Calculated properties

r2SCAN+D4 predicts that TaSi2P4 (#194) has a modulus of rigidity of 37 GPa and a modulus of elasticity of 90 GPa.
DFT (r2SCAN) predicts that the (0001) surface plane of DyCuSi (#194) has a surface energy of 1.71 J/m2.